Calculated properties

Formula; Symmetry; Functional; Remark; Magnetic moment per atom [Bohr magnetons per atom]
trigonal Ta2CS2; #150; r²SCAN+rVV10; -; 0.00
KMnO(PO4); Pna21; r²SCAN+U; the magnetic order is undecided; 0.00
Th2O3Te; P4/nmm; r²SCAN+rVV10; -; 0.00
monoclinic V7ZnO17; #3; r²SCAN+U; the magnetic order is undecided; 0.12
WO3; Ima2; r²SCAN; -; 0.00
monoclinic Cd3MgGeS6; #9; HSE; -; 0.00
trigonal Y2C; #164; r²SCAN; -; 0.00
cubic TcZn3Mg12Te16; #217; r²SCANh; the magnetic order is undecided; 0.16
cubic GaIn3GeTe4; #205; r²SCAN+rVV10; -; 0.00
trigonal Zr2GaNS2; #164; r²SCAN; -; 0.00
Zr3Cu4Sn4; I-42m; r²SCAN; -; 0.00
hexagonal In2CaP2; #194; HSE06+D3; -; 0.00
monoclinic PtPdTe3; #11; r²SCAN+rVV10; -; 0.00
antifluorite Li2O; -; r²SCAN+rVV10; -; 0.00
tetragonal VBaO3; #127; HSE; -; 0.00
orthorhombic CaSr3Ba2Si2O10; #65; HSE; -; 0.00
triclinic AgSc15O40Se8; #1; r²SCAN; the magnetic order is undecided; 0.03
orthorhombic Al8Th3Sr; #59; r²SCAN; -; 0.00
monoclinic Al2Zn2Te5; #4; HSEsol; -; 0.00
orthorhombic Ti8O15; #35; r²SCAN; -; 0.00
orthorhombic BeSr4Sb2Te2; #49; r²SCAN+rVV10; -; 0.00
ZnSc5GaAl4O16; C2/m; r²SCAN; -; 0.00
trigonal Al2CaC2; #164; HSEsol; -; 0.00
Zr2WC3; C2/m; r²SCAN; -; 0.00